Computed values

We ran r2SCAN+rVV10 on the etch step (*O)3Si(OH) + HF(g) + HF(g) → (*O)2SiF(OH) + *OH + HF(g) (HF breaking the Si-O back bond, with a second HF as the proton's relay) on amorphous SiO2 with 2.1 OSiMe3 and 2.1 OH per nm² (at the Si that starts bonded to O at 1.60, O at 1.61, O at 1.62 and O at 1.65 Å, whose 1.60 Å bond breaks, 1.45 nm² cell) (remark: one patch of a glass that a learned potential made; one site of one small amorphous model) and found that its zero-point contribution to the activation barrier measured from the adsorbed reactant is -0.05 eV, its ΔE_ZPE of the transition state vs. separated reactants is 0.12 eV, its ZPE contribution to E_coads of both molecules before reaction is 0.17 eV and its zero-point vibrational energy (ZPVE) correction to the reaction energy, with reactants and products at infinite separation is 0.12 eV.